DFT results

[r2SCAN molecular dynamics] amorphous HfO2 surface with 6.7 nm⁻² OH, modified by OH→Cl replacement at 5.0 nm⁻², recoil ejection of HfCl from the surface, HfCl launched outward along the surface normal with 13.25 eV, all its atoms moving at one velocity, 3 Hf-O and 2 Hf-Cl surface bonds, Hf 2.36 Å below the highest atom, 1.19 nm² cell at 0 K, single run (remark: may be off, as the trajectory didn't conserve energy well; a learned potential made the glass): angle of its flight from the normal (as the HfClO(OH) comes clear) = 14 degrees, kinetic energy of its lateral motion (as the HfClO(OH) comes clear) = 0.05 eV, kinetic energy of its rotation and vibration (as the HfClO(OH) comes clear) = 0.13 eV, kinetic energy of the slab (as the HfClO(OH) comes clear) = 2.81 eV, largest displacement in the slab (as the HfClO(OH) comes clear) = 1.07 Å
[r2SCAN molecular dynamics] Si0.5Ge0.5(100)-(2×1):H, one H per dimer atom, with an F areal density of 6.5 nm⁻² replacing H, recoil ejection of Si from the surface, kick along the outward normal to the Si atom and not to its ligands, which has 3 Si-F and 1 Si-Ge bonds to the surface or its ligands and lies 0.98 Å below the highest atom, 1.22 nm² cell at 0 K, one trajectory after a recoil of 5.487 eV: angle of its flight from the normal (as the SiF3 comes clear) = 3 degrees, kinetic energy of its lateral motion (as the SiF3 comes clear) = 0.00 eV, kinetic energy of its rotation and vibration (as the SiF3 comes clear) = 1.27 eV, kinetic energy of the slab (as the SiF3 comes clear) = 0.08 eV, largest displacement in the slab (as the SiF3 comes clear) = 0.23 Å
[r2SCAN molecular dynamics] (100) surface of TiN, bare before 8.4 N per nm² were replaced by O, recoil ejection of TiO3 from the surface, 23.21 eV outward normal kick, whole TiO3 moiety with shared ligands, anchored by 2 Ti-N and 12 O-Ti bonds, Ti 0.36 Å below the highest atom, 0.71 nm² cell, 0 K, 1 trajectory: angle of its flight from the normal (as the TiO2 comes clear) = 40 degrees, kinetic energy of its lateral motion (as the TiO2 comes clear) = 0.29 eV, kinetic energy of its rotation and vibration (as the TiO2 comes clear) = 3.66 eV, kinetic energy of the slab (as the TiO2 comes clear) = 3.24 eV, largest displacement in the slab (as the TiO2 comes clear) = 1.14 Å